Simulation summary

Task: estimate the MACE-MPA-0 (machine-learned potential) result for ScGaO3 (space group R-3) (on the lattice of ScAlO3).
Answer: lowest q = 0 optical phonon frequency ν_opt (minus sign if imaginary) 170.6 1/cm

Task: estimate the SG4 result for trigonal potassium lithium iridium hydride KLi₂IrH₆ (space group P-3m1, trigonal).
Answer: lowest q = 0 optical phonon frequency ν_opt (minus sign if imaginary) -335.9 1/cm, average high-frequency dielectric constant 3.043, orientationally averaged refractive index in the long-wavelength limit 1.744 and double refraction (ne − no) -0.173

Q: What does MACE-MPA-0 (machine-learned potential) give for orthorhombic palladium germanide Pd₅Ge (space group Cmme, orthorhombic)?
A: The lowest q = 0 optical phonon frequency ν_opt (minus sign if imaginary) is -63.05 1/cm.

Q: What does DFT-PBEsol give for tetragonal cesium beryllium antimonide CsBe₄Sb₃ (space group P4/mmm, tetragonal)?
A: The lowest q = 0 optical phonon frequency ν_opt (minus sign if imaginary) is -86.98 1/cm.

Q: What does PET-OMat-S (machine-learned potential) give for orthorhombic Ta-V-Cu compound TaV₃Cu₄ (space group Pmm2, orthorhombic)?
A: The lowest q = 0 optical phonon frequency ν_opt (minus sign if imaginary) is 109.8 1/cm.

Task: estimate the rigid-ion Morse (force field) result for orthorhombic magnesium orthogermanate (Mg₂GeO₄) (space group Cmc2₁, orthorhombic).
Answer: lowest q = 0 optical phonon frequency ν_opt (minus sign if imaginary) 58.05 1/cm

Task: estimate the SevenNet-l3i5 (machine-learned potential) result for tetragonal Y-Ni-Zn compound Y₂NiZn (space group P4/mmm, tetragonal).
Answer: lowest q = 0 optical phonon frequency ν_opt (minus sign if imaginary) 70.59 1/cm

Task: estimate the PET-OMAD-S (machine-learned potential) result for rhombohedral Al₄BP₅ (space group R3m, rhombohedral).
Answer: lowest q = 0 optical phonon frequency ν_opt (minus sign if imaginary) 70.29 1/cm

Q: What does PET-OMat-S+D3(BJ) (machine-learned potential) give for half-Heusler YNiBi (space group F-43m) (+2% biaxial strain in the (001) plane, other dimensions held)?
A: The lowest q = 0 optical phonon frequency ν_opt (minus sign if imaginary) is 139.0 1/cm.

Q: What does DFT-PBEsol give for Ir2Ni3 (space group I4/mmm)?
A: The lowest q = 0 optical phonon frequency ν_opt (minus sign if imaginary) is 86.53 1/cm.

Q: What does DFT (r2SCAN) give for CsKOsO4 (space group I-4)?
A: The lowest q = 0 optical phonon frequency ν_opt (minus sign if imaginary) is 59.68 1/cm.

Task: estimate the DFT (LDA) result for CH4N2O (space group P21212) (at 2 GPa).
Answer: lowest q = 0 optical phonon frequency ν_opt (minus sign if imaginary) 124.5 1/cm